bare TiN(100) versus amorphous SiO2 with 4.1 OH per nm², initial uptake of ZrCl4 after the inhibitor (dimethylamino)trimethylsilane (100 Pa; a layer with a one-molecule gap in each cell wherever it stays), precursor at 10 Pa / transition-state theory on r²SCAN+rVV10 (no better than guessing on published processes) (remark: this method missed its lab check on sticking probabilities; first steps on ideal surfaces, not a film's selectivity; one patch of a glass that a learned potential made; the slab has a lower form; this approach missed its lab check on selectivity; uptake on SiO2 may be too high; uptake on TiN(100) may be too high) / log10 of the uptake rate on TiN(100) over that on SiO2 (150 °C) 1.4 / log10 of the uptake rate on TiN(100) over that on SiO2 (250 °C) 1.9